Computed values

We ran r2SCAN meta-GGA on IrLaSn₂ (Immm) and found that its EFG tensor eigenvalue Vzz for Ir is 14.5 ×10²¹ V/m², its electric field gradient asymmetry η at the iridium nucleus is 0.97, its size of the Ir NMR quadrupolar coupling CQ is 286 MHz and its highest ν_NQR(Ir) is 164 MHz.